Calculated properties

PdSeS [P212121] was studied in r2SCAN+rVV10, where its density equals 5.86 g/cc, its energy relative to the most stable decomposition products equals 14 meV/atom and its atomization energy per atom equals 3.73 eV per atom.